Simulation summary

1. LaNi2Al3 intermetallic (Cmcm, orthorhombic), r²SCAN geometry, cell setting with c < b < a: PBEsol + Boltzmann transport with a constant mean free path (remark: the same calculation in r2SCAN missed its lab check; the mean Hall coefficient's sign depends on the scattering that is assumed) ordinary weak-field Hall coefficient at 295 K (negative if electron-like) (field along a) 2.49 ×10⁻¹⁰ m³/C, ordinary weak-field Hall coefficient at 295 K (negative if electron-like) (field along b) 2.59 ×10⁻¹⁰ m³/C, ordinary weak-field Hall coefficient at 295 K (negative if electron-like) (field along c) -6.58 ×10⁻¹⁰ m³/C, ordinary weak-field Hall coefficient at 295 K (negative if electron-like) (averaged over directions) -0.502 ×10⁻¹⁰ m³/C
2. cubic perovskite BaNbO3 (Pm-3m), r2SCAN structure: PBEsol + Boltzmann transport with a constant mean free path (remark: the same calculation in r2SCAN missed its lab check) ordinary weak-field Hall coefficient at 295 K (negative if electron-like) -3.23 ×10⁻¹⁰ m³/C
3. FeB-type titanium monosilicide (Pnma, orthorhombic), structure optimized with r2SCAN, axes chosen so that a > c > b: r²SCAN + Boltzmann transport with a constant mean free path (remark: this method missed its lab check; a component's sign depends on the scattering that is assumed; the bands' parts of the mean Hall coefficient nearly cancel, so unequal scattering could change even its sign) ordinary weak-field Hall coefficient at 295 K (negative if electron-like) (field along a) -7.99 ×10⁻¹⁰ m³/C, ordinary weak-field Hall coefficient at 295 K (negative if electron-like) (field along b) -21.8 ×10⁻¹⁰ m³/C, ordinary weak-field Hall coefficient at 295 K (negative if electron-like) (field along c) 1.99 ×10⁻¹⁰ m³/C, ordinary weak-field Hall coefficient at 295 K (negative if electron-like) (averaged over directions) -9.28 ×10⁻¹⁰ m³/C
4. La2Ni5B4 (C2/m), r2SCAN structure, axes b < c < a: LAK + Boltzmann transport with a constant relaxation time (remark: the same calculation in r2SCAN missed its lab check on Hall coefficients for a constant mean free path; so anisotropic that a polycrystal's value can lie far from the mean) ordinary weak-field Hall coefficient at 295 K (negative if electron-like) (averaged over directions) -0.698 ×10⁻¹⁰ m³/C
5. SrPtSn intermetallic (Pnma, orthorhombic), r2SCAN-relaxed structure, b < a < c: LAK + Boltzmann transport with a constant mean free path (remark: the same calculation in r2SCAN missed its lab check; the mean Hall coefficient's sign depends on the scattering that is assumed) ordinary weak-field Hall coefficient at 295 K (negative if electron-like) (field along a) 1.95 ×10⁻¹⁰ m³/C, ordinary weak-field Hall coefficient at 295 K (negative if electron-like) (field along b) -1.94 ×10⁻¹⁰ m³/C, ordinary weak-field Hall coefficient at 295 K (negative if electron-like) (field along c) -0.533 ×10⁻¹⁰ m³/C, ordinary weak-field Hall coefficient at 295 K (negative if electron-like) (averaged over directions) -0.175 ×10⁻¹⁰ m³/C
6. cementite-type Pd3P, at the r2SCAN equilibrium geometry, lattice constants ordered c < a < b: HSE06 + Boltzmann transport with a constant mean free path (remark: the same calculation in r2SCAN missed its lab check) ordinary weak-field Hall coefficient at 295 K (negative if electron-like) (field along a) 1.09 ×10⁻¹⁰ m³/C, ordinary weak-field Hall coefficient at 295 K (negative if electron-like) (field along b) -1.75 ×10⁻¹⁰ m³/C, ordinary weak-field Hall coefficient at 295 K (negative if electron-like) (field along c) -1.10 ×10⁻¹⁰ m³/C, ordinary weak-field Hall coefficient at 295 K (negative if electron-like) (averaged over directions) -0.588 ×10⁻¹⁰ m³/C
7. rock-salt hafnium monocarbide (Fm-3m, cubic), r2SCAN-relaxed structure: r²SCAN + Boltzmann transport with a constant relaxation time (remark: this method missed its lab check on Hall coefficients for a constant mean free path; the mean Hall coefficient's sign depends on the scattering that is assumed) ordinary weak-field Hall coefficient at 295 K (negative if electron-like) -1.56 ×10⁻¹⁰ m³/C
8. TaBe12 (I4/mmm), r2SCAN structure: HSE06 + Boltzmann transport with a constant relaxation time (remark: the same calculation in r2SCAN missed its lab check on Hall coefficients for a constant mean free path) ordinary weak-field Hall coefficient at 295 K (negative if electron-like) (field along a) 3.99 ×10⁻¹⁰ m³/C, ordinary weak-field Hall coefficient at 295 K (negative if electron-like) (field along c) 6.67 ×10⁻¹⁰ m³/C, ordinary weak-field Hall coefficient at 295 K (negative if electron-like) (averaged over directions) 4.88 ×10⁻¹⁰ m³/C
9. Ni2HfGa intermetallic (Fm-3m, cubic), r2SCAN-relaxed structure: r²SCAN + Boltzmann transport with a constant relaxation time (remark: this method missed its lab check on Hall coefficients for a constant mean free path; the mean Hall coefficient's sign depends on the scattering that is assumed) ordinary weak-field Hall coefficient at 295 K (negative if electron-like) 0.523 ×10⁻¹⁰ m³/C
10. Pt2Ga intermetallic (Pmma, orthorhombic), structure optimized with r2SCAN, axes chosen so that a > c > b: r²SCAN + Boltzmann transport with a constant relaxation time (remark: this method missed its lab check on Hall coefficients for a constant mean free path) ordinary weak-field Hall coefficient at 295 K (negative if electron-like) (field along a) -27.6 ×10⁻¹⁰ m³/C, ordinary weak-field Hall coefficient at 295 K (negative if electron-like) (field along b) -30.6 ×10⁻¹⁰ m³/C, ordinary weak-field Hall coefficient at 295 K (negative if electron-like) (field along c) 3.85 ×10⁻¹⁰ m³/C, ordinary weak-field Hall coefficient at 295 K (negative if electron-like) (averaged over directions) -18.1 ×10⁻¹⁰ m³/C
11. YPdZn intermetallic (P-62m, hexagonal), r2SCAN-relaxed structure: HSE06 + Boltzmann transport with a constant mean free path (remark: the same calculation in r2SCAN missed its lab check; a component's sign depends on the scattering that is assumed; so anisotropic that a polycrystal's value can lie far from the mean) ordinary weak-field Hall coefficient at 295 K (negative if electron-like) (field along a) -1.85 ×10⁻¹⁰ m³/C, ordinary weak-field Hall coefficient at 295 K (negative if electron-like) (field along c) -0.384 ×10⁻¹⁰ m³/C, ordinary weak-field Hall coefficient at 295 K (negative if electron-like) (averaged over directions) -1.36 ×10⁻¹⁰ m³/C
12. La2PI2 (P-3m1, trigonal), r2SCAN-relaxed structure: r²SCAN+SOC + Boltzmann transport with a constant mean free path (remark: the same calculation in r2SCAN missed its lab check; without dispersion, so weakly bound layers or chains may lie too far apart; so anisotropic that a polycrystal's value can lie far from the mean; numerically unsure, as it hardly conducts in one direction) ordinary weak-field Hall coefficient at 295 K (negative if electron-like) (field along a) -5.43 ×10⁻¹⁰ m³/C, ordinary weak-field Hall coefficient at 295 K (negative if electron-like) (field along c) -10.2 ×10⁻¹⁰ m³/C, ordinary weak-field Hall coefficient at 295 K (negative if electron-like) (averaged over directions) -7.01 ×10⁻¹⁰ m³/C
13. CaAu2 intermetallic (Imma, orthorhombic), r2SCAN-relaxed structure, a < b < c: LAK + Boltzmann transport with a constant mean free path (remark: the same calculation in r2SCAN missed its lab check) ordinary weak-field Hall coefficient at 295 K (negative if electron-like) (field along a) -4.55 ×10⁻¹⁰ m³/C, ordinary weak-field Hall coefficient at 295 K (negative if electron-like) (field along b) -2.23 ×10⁻¹⁰ m³/C, ordinary weak-field Hall coefficient at 295 K (negative if electron-like) (field along c) -3.66 ×10⁻¹⁰ m³/C, ordinary weak-field Hall coefficient at 295 K (negative if electron-like) (averaged over directions) -3.48 ×10⁻¹⁰ m³/C
14. yttrium cobalt boride YCo2B2 (I4/mmm, tetragonal), r2SCAN-relaxed structure: PBEsol + Boltzmann transport with a constant relaxation time (remark: the same calculation in r2SCAN missed its lab check on Hall coefficients for a constant mean free path) ordinary weak-field Hall coefficient at 295 K (negative if electron-like) (field along a) 1.95 ×10⁻¹⁰ m³/C, ordinary weak-field Hall coefficient at 295 K (negative if electron-like) (field along c) 2.85 ×10⁻¹⁰ m³/C, ordinary weak-field Hall coefficient at 295 K (negative if electron-like) (averaged over directions) 2.25 ×10⁻¹⁰ m³/C
15. LiIrAl2 (Fm-3m), r2SCAN structure: PBEsol + Boltzmann transport with a constant relaxation time (remark: the same calculation in r2SCAN missed its lab check on Hall coefficients for a constant mean free path) ordinary weak-field Hall coefficient at 295 K (negative if electron-like) 0.731 ×10⁻¹⁰ m³/C
16. ZrPtGa intermetallic (P-62c, hexagonal), r2SCAN-relaxed structure: LAK + Boltzmann transport with a constant relaxation time (remark: the same calculation in r2SCAN missed its lab check on Hall coefficients for a constant mean free path; so anisotropic that a polycrystal's value can lie far from the mean) ordinary weak-field Hall coefficient at 295 K (negative if electron-like) (field along a) -7.02 ×10⁻¹⁰ m³/C, ordinary weak-field Hall coefficient at 295 K (negative if electron-like) (field along c) -4.00 ×10⁻¹⁰ m³/C, ordinary weak-field Hall coefficient at 295 K (negative if electron-like) (averaged over directions) -6.01 ×10⁻¹⁰ m³/C
17. strontium palladium phosphide SrPd2P2 (I4/mmm, tetragonal), r2SCAN-relaxed structure: PBEsol + Boltzmann transport with a constant mean free path (remark: the same calculation in r2SCAN missed its lab check; the mean Hall coefficient's sign depends on the scattering that is assumed) ordinary weak-field Hall coefficient at 295 K (negative if electron-like) (field along a) 0.087 ×10⁻¹⁰ m³/C, ordinary weak-field Hall coefficient at 295 K (negative if electron-like) (field along c) 0.395 ×10⁻¹⁰ m³/C, ordinary weak-field Hall coefficient at 295 K (negative if electron-like) (averaged over directions) 0.189 ×10⁻¹⁰ m³/C
18. BaPd intermetallic (Cmcm, orthorhombic), crystal structure from r2SCAN, cell edges a, c, b in order of increasing length: PBEsol + Boltzmann transport with a constant mean free path (remark: the same calculation in r2SCAN missed its lab check; the mean Hall coefficient's sign depends on the scattering that is assumed; so anisotropic that a polycrystal's value can lie far from the mean) ordinary weak-field Hall coefficient at 295 K (negative if electron-like) (field along a) -2.92 ×10⁻¹⁰ m³/C, ordinary weak-field Hall coefficient at 295 K (negative if electron-like) (field along b) 47.6 ×10⁻¹⁰ m³/C, ordinary weak-field Hall coefficient at 295 K (negative if electron-like) (field along c) -73.0 ×10⁻¹⁰ m³/C, ordinary weak-field Hall coefficient at 295 K (negative if electron-like) (averaged over directions) -9.45 ×10⁻¹⁰ m³/C
19. Zr2CS MAX phase (P63/mmc), r2SCAN structure: r²SCAN + Boltzmann transport with a constant relaxation time (remark: this method missed its lab check on Hall coefficients for a constant mean free path; so anisotropic that a polycrystal's value can lie far from the mean) ordinary weak-field Hall coefficient at 295 K (negative if electron-like) (field along a) -22.3 ×10⁻¹⁰ m³/C, ordinary weak-field Hall coefficient at 295 K (negative if electron-like) (field along c) -9.39 ×10⁻¹⁰ m³/C, ordinary weak-field Hall coefficient at 295 K (negative if electron-like) (averaged over directions) -18.0 ×10⁻¹⁰ m³/C
20. titanium oxide Ti3O (P312, trigonal), r2SCAN-relaxed structure: r²SCAN + Boltzmann transport with a constant relaxation time (remark: this method missed its lab check on Hall coefficients for a constant mean free path; a component's sign depends on the scattering that is assumed) ordinary weak-field Hall coefficient at 295 K (negative if electron-like) (field along a) -3.10 ×10⁻¹⁰ m³/C, ordinary weak-field Hall coefficient at 295 K (negative if electron-like) (field along c) 1.79 ×10⁻¹⁰ m³/C, ordinary weak-field Hall coefficient at 295 K (negative if electron-like) (averaged over directions) -1.47 ×10⁻¹⁰ m³/C
21. zirconium nickel arsenide Zr2NiAs2 (P63/mmc, hexagonal), r2SCAN-relaxed structure: r²SCAN+SOC + Boltzmann transport with a constant mean free path (remark: the same calculation in r2SCAN missed its lab check) ordinary weak-field Hall coefficient at 295 K (negative if electron-like) (field along a) -26.8 ×10⁻¹⁰ m³/C, ordinary weak-field Hall coefficient at 295 K (negative if electron-like) (field along c) -29.5 ×10⁻¹⁰ m³/C, ordinary weak-field Hall coefficient at 295 K (negative if electron-like) (averaged over directions) -27.7 ×10⁻¹⁰ m³/C
22. magnesium iridium beryllium boride Mg2Ir5BeB2 (P4/mbm, tetragonal), r2SCAN-relaxed structure: LAK + Boltzmann transport with a constant relaxation time (remark: the same calculation in r2SCAN missed its lab check on Hall coefficients for a constant mean free path; may not be converged; so anisotropic that a polycrystal's value can lie far from the mean) ordinary weak-field Hall coefficient at 295 K (negative if electron-like) (field along a) 1.04 ×10⁻¹⁰ m³/C, ordinary weak-field Hall coefficient at 295 K (negative if electron-like) (field along c) 0.022 ×10⁻¹⁰ m³/C, ordinary weak-field Hall coefficient at 295 K (negative if electron-like) (averaged over directions) 0.702 ×10⁻¹⁰ m³/C
23. L12 ZrPt3: r²SCAN + Boltzmann transport with electron-phonon scattering (remark: this method missed its lab check on Hall coefficients for a constant mean free path) ordinary weak-field Hall coefficient at 295 K (negative if electron-like) 36.0 ×10⁻¹⁰ m³/C, phonon-limited Hall mobility at 295 K 330 cm²/(V s)
24. yttrium rhenium boride YReB4 (Pbam, orthorhombic), at the r2SCAN equilibrium geometry, lattice constants ordered c < a < b: PBEsol + Boltzmann transport with a constant relaxation time (remark: the same calculation in r2SCAN missed its lab check on Hall coefficients for a constant mean free path; the mean Hall coefficient's sign depends on the scattering that is assumed) ordinary weak-field Hall coefficient at 295 K (negative if electron-like) (field along a) -0.715 ×10⁻¹⁰ m³/C, ordinary weak-field Hall coefficient at 295 K (negative if electron-like) (field along b) 0.481 ×10⁻¹⁰ m³/C, ordinary weak-field Hall coefficient at 295 K (negative if electron-like) (field along c) 0.047 ×10⁻¹⁰ m³/C, ordinary weak-field Hall coefficient at 295 K (negative if electron-like) (averaged over directions) -0.062 ×10⁻¹⁰ m³/C